{"compound": "monoclinic K₄InI₃Br₂", "space_group": "C2/m", "method": "WC", "remark": "doubtful: it includes the strain energy of another functional's geometry", "excess enthalpy over a mechanical mixture of I4/m K₄InBr₅ and I4/m K₄InI₅ [meV atom⁻¹]": 7.013}